Computed values

## near-interface V_Ga at HfO₂/GaAs(110), 3.3 Å deep in GaAs at the lower interface 2, GaAs(110)/HfO₂, 4 As neighbours
HSE06 results
remark: one site in one model; the defect moves or rebonds away from this site; a broken-symmetry spin state; this method missed its lab check
effective U for charge state 0: -0.70 eV

## Zn on Hf's site near the interface of amorphous HfO2 on amorphous InGaZn4O7, 2.5 Å into the amorphous HfO2 from interface 1, at a site bonded to 7 O
HSE06 results
remark: one site in one model; this method missed its lab check
effective U for charge state 0: 0.68 eV
effective U for charge state -1: -0.40 eV

## interstitial O atom in the vicinity of the a-HfO₂/a-Al₂O₃ interface, 0.9 Å inside a-Al₂O₃ from interface 2, coordinated by 2 O (q = +2) or by 2 Al and 2 Hf (q = -2)
HISS results
remark: one site in one model; includes a wider rearrangement of the stack; the defect moves or rebonds away from this site; not converged with the cell's size; the same calculation in HSE06 missed its lab check
effective U for charge state -1: -0.71 eV

## interstitial O near the monoclinic HfO₂(001)/amorphous SiO₂ interface, 2.3 Å into the monoclinic HfO2 from interface 2, bonded to 3 Hf at charge 0, bonded to 3 Hf at charge -2
TASK results
remark: one site in one model; the defect moves or rebonds away from this site; its depth differs with its charge; the same calculation in HSE06 missed its lab check
effective U for charge state -1: 0.03 eV

## C on Si's site near the interface of nitrided SiO2 on the polar faces of 4H-SiC, 1.1 Å into the 4H-SiC from interface 2, the C face, (000-1), of 4H-SiC against nitrided SiO2, at a site bonded to 2 C + 2 N
r2SCAN results
remark: one site in one model; includes a wider rearrangement of the stack; its rebonding leaves an atom further out short of a bond; the same calculation in HSE06 missed its lab check
effective U for charge state 0: 0.44 eV

## oxygen vacancy (V_O) close to the interface of indium-terminated InP(001) with Al₂O₃, 5.8 Å into the amorphous Al2O3 from interface 2, the lower cation-terminated (001) face of InP against Al2O3, at a site bonded to 3 Al
HISS results
remark: one site in one model; a nearby site is lower; a lower state of another sort isn't counted; not converged with the cell's size; a lower structure may be missing; the same calculation in HSE06 missed its lab check
effective U for charge state +1: 0.10 eV

## interstitial O atom in the vicinity of the a-ZrO₂/a-Al₂O₃ interface, 5.3 Å deep in the amorphous ZrO₂ measured from interface #1, number of Zr bonds 3 for charge +2 e and 3 for charge -2 e
HISS results
remark: one site in one model; not converged with the cell's size; its depth differs with its charge; the same calculation in HSE06 missed its lab check
effective U for charge state -1: -1.36 eV

## interstitial Cl atom in the vicinity of the a-SiO₂/a-InGaZnO₄ interface, 0.1 Å inside a-InGaZnO₄ from interface 2, coordinated by 1 O (q = +1) or by 1 In and 1 Si (q = -1)
TASK results
remark: one site in one model; the same calculation in HSE06 missed its lab check
effective U for charge state 0: -0.96 eV

## H_i near the SiO₂/GaN interfaces (polar faces of GaN), 1.6 Å into the amorphous SiO2 from interface 1, the Ga face, (0001), of GaN against SiO2, bonded to 1 O at charge +1, bonded to 1 Ga at charge -1
r2SCAN results
remark: one site in one model; the H stays a proton, with its electrons on the stack's own atoms; the same calculation in HSE06 missed its lab check
effective U for charge state 0: -1.06 eV

## interstitial Ga atom in the vicinity of the a-Al₂O₃/a-InGaZn₄O₇ interface, 4.7 Å into the amorphous Al2O3 from interface 1, bonded to 5 O at charge +3, bonded to 1 Al + 2 O at charge +1
r2SCAN results
remark: one site in one model; not converged with the cell's size; the same calculation in HSE06 missed its lab check
effective U for charge state +2: -1.23 eV

## N vacancy near the Si₃N₄/polar-GaN interfaces, 2.2 Å inside the a-Si₃N₄ layer, measured from interface 2 with the N-face (000-1) of GaN, site bonded to 3 Si atoms
HSE06 results
remark: one site in one model; a nearby site is lower; a lower state of another sort isn't counted; its rebonding leaves an atom further out short of a bond; not converged with the cell's size; this method missed its lab check
effective U for charge state +2: -0.60 eV

## indium vacancy (V_In) close to the interface of arsenic-terminated In₀.₅Ga₀.₅As(001) with Al₂O₃, 2.3 Å into the In₀.₅Ga₀.₅As from interface 2, lower As-terminated (001) In₀.₅Ga₀.₅As surface against Al₂O₃, 4 As nearest neighbours
TASK results
remark: one site in one model; the defect moves or rebonds away from this site; includes a wider rearrangement of the stack; the same calculation in HSE06 missed its lab check
effective U for charge state -1: -0.65 eV
effective U for charge state -2: 1.02 eV

## a Ga vacancy near the interface of SiO2 on the polar faces of Al0.25Ga0.75N, 1.2 Å into the Al0.25Ga0.75N from interface 2, the N face, (000-1), of Al0.25Ga0.75N against SiO2, at a site bonded to 4 N
HISS results
remark: one site in one model; the defect moves or rebonds away from this site; not converged with the cell's size; an unsure charge correction; the same calculation in HSE06 missed its lab check
effective U for charge state -2: 0.40 eV

## Zn on Al's site near the interface of amorphous Al2O3 on amorphous InGaZnO4, 4.9 Å into the amorphous Al2O3 from interface 2, at a site bonded to 5 O
HISS results
remark: one site in one model; involves a charge at which the stack's own anions bond to each other; the same calculation in HSE06 missed its lab check
effective U for charge state 0: 0.30 eV

## substitutional Zn on an Hf site near the amorphous HfO₂/amorphous InGa₃Zn₂O₈ interface, 0.9 Å from interface 2 in a-HfO₂, coordinated by 6 O
TASK results
remark: one site in one model; includes a wider rearrangement of the stack; involves a charge at which the stack's own anions bond to each other; not converged with the cell's size; the same calculation in HSE06 missed its lab check
effective U for charge state +1: 0.00 eV
effective U for charge state 0: 1.01 eV

## an O vacancy near the interface of monoclinic ZrO2(001) on amorphous SiO2, 0.8 Å into the monoclinic ZrO2 from interface 2, at a site bonded to 2 Zr
r2SCAN results
remark: one site in one model; the same calculation in HSE06 missed its lab check
effective U for charge state +1: 0.69 eV
effective U for charge state 0: 0.56 eV